Computed values

1. Ba2Al3InO8 (barium aluminum indium oxide) (space group P3, No. 143): r2SCAN maximum zone-centre vibrational frequency of the computational cell 963.4 1/cm
2. H4MgCdO4 (space group P1): r2SCAN+D3(BJ)-ATM maximum zone-centre vibrational frequency of the computational cell 3803 1/cm, energy of mixing ΔE_mix (reference states: H2CdO2 and H2MgO2, both in space group Cm) 9.405 meV per atom
3. HfSe5 (hafnium selenide) (space group Cmcm, No. 63): optB88-vdW maximum zone-centre vibrational frequency of the computational cell 277.7 1/cm
4. Mg4Pb2Se5S (space group C2/m, No. 12): HSE06 maximum zone-centre vibrational frequency of the computational cell 307.6 1/cm, energy of mixing ΔE_mix (reference states: Mg2PbS3 and Mg2PbSe3, both in space group P-3m1) 3.103 meV per atom
5. SrCa2Zr3N6 (strontium calcium zirconium nitride) (space group C2/m, No. 12): HSE06 maximum zone-centre vibrational frequency of the computational cell 621.9 1/cm, energy of mixing ΔE_mix (reference states: CaZrN2 and SrZrN2, both in space group R-3m) 13.87 meV per atom
6. SiTe2 (space group Ibam): LDA maximum zone-centre vibrational frequency of the computational cell 399.2 1/cm
7. LaPtGe (space group Fdd2): PET-OMAD-S (machine-learned potential) maximum zone-centre vibrational frequency of the computational cell 226.4 1/cm
8. Mg4Hg2Te3S3 (space group P1): HSE06 maximum zone-centre vibrational frequency of the computational cell 351.5 1/cm, energy of mixing ΔE_mix (reference states: Mg2HgTe3 and Mg2HgS3, both in space group Cc) 48.31 meV per atom
9. InGaPSb (space group P222_1, No. 17): r2SCAN maximum zone-centre vibrational frequency of the computational cell 299.9 1/cm
10. Zr2TeSe3Cl4 (space group Cm, No. 8): rVV10 maximum zone-centre vibrational frequency of the computational cell 286.8 1/cm, energy of mixing ΔE_mix (reference states: ZrSe2Cl2 and ZrTe2Cl2, both in space group C2/m) -7.016 meV per atom
11. AcCuF6 (actinium copper fluoride) (space group C2/m, No. 12), at p = 5 GPa: SevenNet-0 (machine-learned potential) maximum zone-centre vibrational frequency of the computational cell 546.6 1/cm
12. SnSi3 (tin silicide) (space group Cm, No. 8): PBEsol maximum zone-centre vibrational frequency of the computational cell 464.2 1/cm